[GGA-PBE] HfSnO4 (No. 14): smallest separation between any tin atom and another atom = 2.083 Å